Simulation summary

## Sc2V2O7 (space group C2/m)
HSE06 results
highest spin magnetic moment among all atomic sites: 0.872 μ_B

## Sr3NiPtO6 (space group R-3c)
GGA-PBEsol results
highest spin magnetic moment among all atomic sites: 1.500 μ_B

## Gd2Ge2O7 (space group C2/m)
r²SCAN+SOC results
highest spin magnetic moment among all atomic sites: 6.732 μ_B
maximum absolute local orbital moment: 0.004 μ_B

## YBiV2O8 (space group I-4m2), oxygen-site hydrogen (H_O) (site 2 of 2), 12.5% H substitution
GGA-PBEsol results
remark: doubtful: differences from other cells or methods may come from unequal k-meshes, smearings or other settings
highest spin magnetic moment among all atomic sites: 0.598 μ_B

## Rb3Mn2Br7 (space group I4/mmm), (001) facet, film thickness 13.6 Å
GGA-PBEsol results
remark: not the ground state
highest spin magnetic moment among all atomic sites: 4.458 μ_B

## RbAmO2F2 (space group R-3m), (11-20) facet, film thickness 8.5 Å
r²SCAN results
highest spin magnetic moment among all atomic sites: 3.502 μ_B

## CuCo2As2O8 (space group P-1), (001) facet, film thickness 6.2 Å
HISS results
highest spin magnetic moment among all atomic sites: 2.650 μ_B

## La2NiPtO6 (space group P21/c), (010) surface, 8.5 Å film
r²SCAN+rVV10 results
highest spin magnetic moment among all atomic sites: 1.620 μ_B

## cubic perovskite KNiF3
vdW-DF2 results
highest spin magnetic moment among all atomic sites: 1.586 μ_B
lab value: ordered moment 2.2 μB (cubic, for Ni, 4.2 K)

## LiCrBr4 (space group P2/m)
PBEsol+SOC results
highest spin magnetic moment among all atomic sites: 2.933 μ_B
maximum absolute local orbital moment: 0.030 μ_B

## NiTa2F12 (space group P-1), 2D form, layer number N = 1
LDA+U results
highest spin magnetic moment among all atomic sites: 1.781 μ_B

## CaCu3O4 (space group Cmmm)
LDA results
remark: doubtful
highest spin magnetic moment among all atomic sites: 0.053 μ_B

## orthorhombic LaTaO4, lanthanum-site molybdenum (MoLa), 1 in every 4 substituted
GGA-PBEsol results
remark: doubtful: differences from other cells or methods may come from unequal k-meshes, smearings or other settings
highest spin magnetic moment among all atomic sites: 1.691 μ_B

## CrSbS3 (space group Pnma), (001) facet, film thickness 6.3 Å
mBEEF results
highest spin magnetic moment among all atomic sites: 3.122 μ_B

## CsNbP2O8 (space group C2/m), neutral Cu interstitial, 36-atom cell
GGA-PBEsol results
highest spin magnetic moment among all atomic sites: 0.193 μ_B

## NaNiO2 (space group Pmmn), (100) facet, film thickness 5.6 Å
HSE12 results
highest spin magnetic moment among all atomic sites: 1.643 μ_B

## CuZrF6 (space group C2/m)
HSE06 results
remark: doubtful
highest spin magnetic moment among all atomic sites: 0.874 μ_B

## Sr4HgSn2 (space group R-3m), tin-site antimony (SbSn), 1 in every 8 substituted
r²SCAN results
highest spin magnetic moment among all atomic sites: 0.037 μ_B

## CuGeO3, copper-site chromium (CrCu) in a sheet, 1 in every 6 substituted
HSE06 results
remark: doubtful: differences from other cells or methods may come from unequal k-meshes, smearings or other settings
highest spin magnetic moment among all atomic sites: 3.058 μ_B

## FeSeO3F (space group P2_1/c)
r²SCAN+rVV10 results
remark: not the ground state
highest spin magnetic moment among all atomic sites: 4.061 μ_B

## NaAl11N12 (space group R3), large pair separation
r²SCAN+rVV10 results
highest spin magnetic moment among all atomic sites: 0.582 μ_B

## RuCo2Al3 (space group P4/mmm), (110) facet, film thickness 4.1 Å
HSE12 results
remark: doubtful
highest spin magnetic moment among all atomic sites: 1.748 μ_B

## HfZrVS6 (space group R3)
HSE06+D3(BJ) results
highest spin magnetic moment among all atomic sites: 1.069 μ_B

## BaCaRu2O8 (space group R-3)
r²SCAN+D3(BJ)-ATM results
highest spin magnetic moment among all atomic sites: 0.920 μ_B